Sr<sub>2</sub>RhTaO<sub>6</sub> [I4/m] by r2SCAN -> nearest-neighbour bond length d(Ta–O) 1.97 Å, nearest-neighbour bond length d(Rh–O) 2.03 Å, nearest-neighbour bond length d(Sr–O) 2.61 Å
BaAl<sub>2</sub>Se<sub>4</sub> [Cccm] by r2SCAN+rVV10 -> nearest-neighbour bond length d(Al–Se) 2.38 Å, nearest-neighbour bond length d(Ba–Se) 3.37 Å